Simulation summary

r²SCAN predicts that Sr3ZnO4 [Cmmm] has a V/N of 15.6 Å^3/atom.

MS0 predicts that LiMoOsAl [F-43m] (+1.2% biaxial strain in the (001) plane) has a V/N of 13.7 Å^3/atom.

r²SCAN predicts that wolframite-type NiMoO4 [P2/c] (+1.2% uniaxial strain along [100]) (remark: not the ground state) has a V/N of 10.5 Å^3/atom.

r2SCAN+SOC gives Ga2In2As2PSb [P2] a V/N of 26.4 Å^3/atom.

HSE gives MgLaNi2Bi2 [P-3m1] a V/N of 21.3 Å^3/atom.

HSE predicts that Mg5S4Te [I-4m2] has a V/N of 24.6 Å^3/atom.

DFT-LDA predicts that TaVPt6 [Cmmm] (+2.4% isotropic strain within the (001) plane) has a V/N of 15.2 Å^3/atom.

HSE predicts that SrCu2O3 [Pmmn] has a V/N of 13.3 Å^3/atom.